First-principles data

PBEsol on r2SCAN+rVV10 geometries run on freestanding Hf0.5Zr0.5O2 membrane with (011) faces and 8 cation layers, derived from the polar oIII polymorph (Pca2_1), polar axis [001], Hf planes alternating with Zr planes, NH-for-O substitution at a coverage of 3 per 37 Å² on each surface (remark: not checked against measurements; includes the effect of the field from its faces' net charge; it may have no barrier to the lower form; only metastable) finished: excess energy normalised to surface area, averaged over both sides, taking the crystal and free NH3 and H2O at 0 K as zero = 2.826 J/m^2, ΔE vs. bulk m-phase (P21/c) and free NH3 and H2O at 0 K = 881.5 meV per cation
PBEsol on r2SCAN+rVV10 geometries run on a free-standing (111) film of 5 cation layers cut from polar orthorhombic (Pca21) HfO2, polar axis c, with 3 HCl taken up on each face per 45 Å² cell (remark: not checked against measurements; includes the effect of the field from its faces' net charge) finished: surface excess energy per unit area relative to the parent crystal and gaseous HCl at 0 K, averaged over both sides = 0.035 J/m^2, excess energy over the bulk monoclinic (P21/c) polymorph and free HCl molecules at 0 K = 69.7 meV per cation, E_ads per HCl on the clean slab (negative if exothermic) = -1.296 eV
r2SCAN on r2SCAN+rVV10 geometries run on freestanding ZrO2 membrane with (100) faces and 6 cation layers, derived from the polar oIII polymorph (Pca2_1), bare slab, in-plane cell relaxed, areas taken before relaxation, polar axis [001] (remark: not checked against measurements; the film left that phase as it relaxed, and what it became depends on the search) finished: surface excess energy per unit area relative to the parent crystal, averaged over both sides = 1.112 J/m^2, ΔE vs. bulk monoclinic (P21/c) = 347.8 meV per cation, magnitude of the vacuum-level step across the film = 0.00 eV